Compound	Case	Theory	Remark	Isotropic component of the ⁶⁹Ga hyperfine coupling tensor [MHz]	⁶⁹Ga principal HFCC (smallest in magnitude) [MHz]	Principal ⁶⁹Ga hyperfine coupling constant of intermediate magnitude [MHz]	⁶⁹Ga hyperfine principal value (largest in magnitude) [MHz]
a-GaZnO (Ga:Zn = 2:1)	Ga atom (neighbours O at 1.82, 1.85 and 1.88 Å; nearest metal Ga at 2.91 Å; 1.63 Å from the defect) with the most spin in its sphere at an O vacancy (charge +1; the missing O was bonded to 3 Ga; nearest metals Ga at 1.6 Å, Ga at 2.1 Å, Ga at 2.2 Å, Ga at 3.1 Å and Zn at 3.3 Å)	LAK on r2SCAN geometries	not checked against measurements; a learned potential made the glass; the isotropic part lacks core polarization; this form is never the stable one in HSE06	2233	2152	2153	2395